## AgF (Cmcm)
rev-vdW-DF2 results
ΔEf: -0.98 eV per atom
experiment: AgF (NaCl type, Fm-3m): formation enthalpy = -48.5 kcal/mol, or -1.05 eV/atom (298 K)

## triclinic LiAgMgZn3Al2O8 (P1)
DFT-HSE06 results
calculated Eg^dir: 3.12 eV
calculated fundamental gap including spin–orbit effects: 2.74 eV

## tetragonal Pt4BeZn3 (P4/mmm)
DFT-r2SCAN results
incompressibility: 205 GPa

## orthorhombic CuMn2AlO6 (Ibca)
r²SCAN+U results
largest atomic magnetic moment: 3.28 μB
magnetization: 0.72 T
FM stabilisation energy against the most favourable competing order: -27 meV per magnetic atom

## orthorhombic Mg2HfV2O6 (Pnma)
r²SCAN+U results
ρ_calc: 5.98 g cm⁻³

## T2-MgAl2C2
HSEsol results
magnetic moment: 0.00 μB/atom

## hexagonal SmIrIn (P63mc)
DFT-r2SCAN results
volume: 22.0 Å3/atom

## orthorhombic Sb3AsS6 (Pmc21), neutral As monovacancy (V_As), in the arsenic-rich limit
r²SCAN+rVV10 results
defect formation energy: 1.60 eV

## HgGa2Se2 (R-3m)
DFT-r2SCAN results
vertical energy gap from the conduction band edge to the next band up: 1.46 eV
minimum splitting between the top two valence bands near the VBM: 1.12 eV
minimum eigenvalue of the hole effective-mass tensor: 0.13 m_e
hole effective mass in the heaviest direction: 2.41 m_e
magnitude of the exchange splitting of the valence band edge: 0.00 eV
splitting between the top two valence bands at the VBM: 1.22 eV

## Ti13O15 (Pm-3n)
DFT-r2SCAN results
incompressibility: 219 GPa

## monoclinic La6Ce3N10 (C2/m)
DFT-PBEsol results
shear modulus μ: 51 GPa
Young's modulus: 133 GPa

## tetragonal FeGaN2 (I-42d), neutral Ga monovacancy (V_Ga)
DFT-r2SCAN results
change in net spin moment caused by a single vacancy: 3 μB